Simulation summary

We ran r²SCAN+D3(BJ) on As substituting for S (site 2 of 3) in TaWS3Se (P3m1) (1 in 12) and found that its unit cell dimension a is 3.296 Å, its cell length c is 12.36 Å, its doped-site bond distance d_avg, averaged over the 3 nearest neighbours is 2.526 Å and its change in cell volume per atom is 0.486 %.

We ran PBE+D3(BJ) on SnPb3CGe3 (Amm2) (remark: doubtful: it includes the strain energy of another functional's geometry) and found that its formation energy per atom is 0.61 eV atom⁻¹.